Calculated properties

Formula  Space group  Case  Theory  Remark  Result
the aqueous cleavage of the Si-Si bond of SiH3-SiH3 (a cluster model of silicon) by OH⁻  -  3 further explicit waters, etchant at 1 mol/L, associative path  LC-ωPBE-D3(BJ)/SMD//B3LYP-D4  this method missed its lab check  Gibbs energy of the reactant complex relative to the separated reactants (25 °C) 29.1 kJ/mol; Gibbs energy of the first transition state relative to the separated reactants (Si-O forms, 25 °C) 57.0 kJ/mol; Gibbs energy of the first intermediate relative to the separated reactants (adduct, 25 °C) 44.3 kJ/mol; Gibbs energy of the second transition state relative to the separated reactants (Si-Si breaks, 25 °C) 54.4 kJ/mol; Gibbs energy of the second intermediate relative to the separated reactants (with the bond broken and a new group on the center, 25 °C) 44.6 kJ/mol; Gibbs energy of the third transition state relative to the separated reactants (H transfer, 25 °C) 45.0 kJ/mol
a free-standing (101) film of 8 cation layers cut from polar orthorhombic (Pca21) ZrO2  -  polar axis c, with 1 NH3 taken up on each face per 37 Å² cell  LDA on r²SCAN+rVV10 geometries  not checked against measurements; it may have no barrier to the lower form; sensitive to the arrangement of H; only metastable  vacuum level at the polarization's positive face minus that at its negative face -1.17 eV
wurtzite GaN  No. 186  Tc-on-Ga substitution, net magnetization 2 μB (q = +2), 1 μB (q = +1)  HISS  such values missed their lab check  emission width at 0 K (electron capture at charge +2) 0.43 eV; emission width at 0 K (hole capture at charge +1) 0.43 eV
Al at the Σ9 (221)[1-10] symmetric tilt grain boundary in bcc Mo  -  one solute atom per 0.89 nm²  r²SCAN  not checked against measurements  free-surface segregation energy from a substitutional site in bulk Mo (negative if bound) (solute at its most stable site on either fracture surface) -1.00 eV
Ni(PF3)3 + HCl → NiHCl(PF3)3 (gas phase, oxidative addition)  -  -  ωB97M-V//ωB97X-D3(BJ)  this method missed its lab check on transition metals' reaction enthalpies; the path may end in a higher isomer of the product  reaction enthalpy at 298 K -34.3 kJ/mol; Gibbs energy of reaction at 100 °C and 1 bar 23.1 kJ/mol; Gibbs energy of reaction at 200 °C and 1 bar 38.9 kJ/mol; Gibbs energy of reaction at 300 °C and 1 bar 54.7 kJ/mol; Gibbs energy of reaction at 400 °C and 1 bar 70.4 kJ/mol
reaction IrCp(CO)2* + O* → Ir(cyclo[CCHCHCHCH])(CO)2* + OH* on Ir(211)  -  -  harmonic transition-state theory on optB88-vdW//rev-vdW-DF2  the same calculation in rev-vdW-DF2 missed its lab check on barriers; a pose with a barely broken bond is lower  log10 of the forward rate constant in s⁻¹ (200 °C, per site at unit coverages) -9.2; log10 of the forward rate constant in s⁻¹ (300 °C, per site at unit coverages) -5.3; log10 of the forward rate constant in s⁻¹ (400 °C, per site at unit coverages) -2.6
copper (111) surface, bare before adsorption, with 4.6 × 10¹⁴ N atoms/cm² adsorbed  -  removal of one surface atom as Cu(g), 0.66 nm^2 surface supercell  r²SCAN+rVV10  not checked against measurements; a rebuilt layer, which a real surface needn't reach; an upper bound  removal energy (at the easiest site found, with any ligands taken from the surface) 4.71 eV
amorphous Al2O3 with 7.2 OH/nm²  -  dicarbonyl(methylcyclopentadienyl)(nitrosyl)molybdenum adsorbed on a full inhibitor layer of aniline (bound by aniline + OH* → C6H6N* + H2O; 4.5 per nm²), simulation cell cross-section 1.11 nm²  transition-state theory on rev-vdW-DF2//r²SCAN+rVV10  not checked against measurements; one patch of a glass that a learned potential made; the slab has a lower form; with estimated vibrations  log10 of the rate constant of molecular desorption in s⁻¹ (150 °C) 12.9
Ge  Fd-3m  under uniaxial tension along [211], all other stress components relaxed  r²SCAN  this method missed its lab check  ideal tensile strength (first peak of the true stress) 14.5 GPa; ratio of the ideal strength to the Young's modulus 0.107
Si2H6 on a (2×2)-O overlayer at hcp hollows on Ru(0001), θ_O = 1/4 ML  -  coverage 0.99 per nm², reacted: split into 2 × SiH2 (on O and Ru) and 2 × H (on Ru), 2 Si-H and 1 Si-Si bonds opened  r²SCAN+rVV10  -  shortest bond from adsorbate Si to surface Ru 2.36 Å; shortest bond from adsorbate Si to surface O 1.71 Å; shortest bond from adsorbate H to surface Ru 1.66 Å
Ruddlesden-Popper Sr2TiO4 with 4 Ba for Sr in 4 formula units  -  lowest arrangement found, stress-free, space group P4/nmm, the ideal Ruddlesden-Popper cell's axes a ≤ b  r²SCAN+rVV10  this method missed its lab check  soft-mode frequency along a 89 cm-1; soft-mode frequency along b 89 cm-1; soft-mode frequency along c 209 cm-1; soft-mode share of the ionic permittivity along a 0.41; soft-mode share of the ionic permittivity along b 0.41; soft-mode share of the ionic permittivity along c 0.37
gaseous ZnEt2(thf)  -  name: diethyl(tetrahydrofuran)zinc  r²SCAN-D4//ωB97X-D3(BJ)  not checked against measurements; the ion is at best metastable  anion vertical detachment energy (the anion is in loosely held pieces) 0.42 eV
hafnium zirconium oxide HfZrO4  Pc  Mg_Hf, spin state with total moment 1 μB for defect charge +1 and 0 μB for defect charge 0, metastable form of the defect at charge 0  HSE  the same atoms are lower as another defect  transition level above valence band (+1/0) 0.81 eV; transition level below conduction band (+1/0) 4.81 eV
reaction Ru(CO)4(OH2)(g) + e⁻ → Ru(CO)4⁻(g) + H2O⁺(g) + e⁻  -  -  PBE0-D3(BJ)//ωB97X-D3(BJ)  not checked against measurements  thermochemical threshold energy at 0 K 10.75 eV
RhCl(CO)2 + HI → RhHClI(CO)2 (gas phase, oxidative addition)  -  -  ωB97X-D3(BJ)  -  I-H distance (broken bond, in the product) 2.94 Å; I-H Mayer bond order (broken bond, in the product) 0.00; Rh-I distance (new bond in the product) 2.58 Å; Rh-I Mayer bond order (new bond in the product) 0.98; Rh-H distance (new bond in the product) 1.49 Å; Rh-H Mayer bond order (new bond in the product) 0.94
amorphous oxide with a metal composition of In:Ga:Zn = 5:1:3  -  In atom (bonded to 5 O at 2.04 to 2.38 Å), quenched structure 2, no defects  r²SCAN with semicore states  such values missed their lab check, which had only other elements; a learned potential made the glass  quadrupole coupling C_Q of ¹¹⁵In -411 MHz
elementary step TiI4* + SiH3* → TiI3* + SiH3I* on Si-terminated C54-TiSi2(111)  -  -  harmonic transition-state theory on r²SCAN+rVV10//rev-vdW-DF2  the same calculation in rev-vdW-DF2 missed its lab check on barriers; a pose with a barely broken bond is lower  log10 of the backward rate constant in s⁻¹ (300 °C, per site at unit coverages) 6.9
the aqueous cleavage of the Si-N bond of Si(NH2)2-NH in the ring Si(NH2)2NH(SiH2NH) (a cluster model of silicon nitride) by HF2⁻  -  3 further explicit waters, etchant at 1 mol/L, an alternative to the lowest path found, associative path  LC-ωPBE-D3(BJ)/SMD//B3LYP-D4  this method missed its lab check; ωB97M-V's Si-N barriers are far below those from measured etch rates  Gibbs energy barrier at 25 °C (largest rise from the reactants or any minimum reached first) 37.9 kJ/mol
bare β-Si3N4 (10-10) surface  -  Cl atom (bonded to Si of the surface; one of 2 alike) of reacted HfCl4 (split into Cl2Hf (on N and Si) and 2 × Cl (on Si)), surface coverage 0.76 nm⁻²  HSE06 ΔSCF on r²SCAN+rVV10 geometries  its lab check passed, but had no case like this; other products may be lower  core-level Cl 2p3/2 binding energy (from the vacuum level of the adsorbate-free surface, calibrated to one measured line) 205.43 eV
Al(C2H5)3 adsorbed on Al-terminated RuAl(100) precovered with 1.9 tmm per nm²  -  1.07 nm² cell, tmm: trimethylenemethane  r²SCAN+rVV10//rev-vdW-DF2  the same calculation in rev-vdW-DF2 missed its lab check on clean surfaces  adsorption energy (negative if bound) -1.91 eV; change in adsorption energy from the clean surface (positive if weaker) -0.02 eV
amorphous oxide with a metal composition of In:Ga:Zn = 5:1:6  -  Ga atom (bonded to 4 O; 3.40 Å from the defect) at interstitial H (charge +1; as a hydroxyl; nearest metals Zn at 2.5 Å, Zn at 2.6 Å, In at 2.6 Å, In at 2.6 Å and In at 2.8 Å)  HSE06 on r²SCAN geometries  such values missed their lab check; a learned potential made the glass  quadrupole coupling C_Q of ⁷¹Ga 23.9 MHz
B-doped layered hexagonal Al0.67Sc0.33N (8.33% of cation sites, layers held flat)  -  zero stress, one Al28Sc16B4N48 special quasirandom structure (SQS)  r²SCAN  not checked against measurements  energy relative to the wurtzite phase 146.1 meV per formula unit
Cu2O  Pn-3m  interstitial Cr, with the pure elements as reservoirs  HSE  a lower state may be missing; a hybrid suits this metal reservoir poorly; not checked against measurements  formation energy with Fermi level at valence band top (charge 0) 2.16 eV
fluorinated beta-Ga2O3(010), 11.6 F/nm²  -  reaction Ga* + 3 F* + HCl(g) → Ga vacancy + GaF2Cl(g) + HF(g) at a top Ga atom (originally bonded to 3 F and 2 O), 1.37 nm^2 surface supercell  rev-vdW-DF2//r²SCAN+rVV10  r2SCAN+rVV10 missed its lab check on which materials etch; the surface is metastable, as it has a lower form  overall reaction energy per atom removed 3.58 eV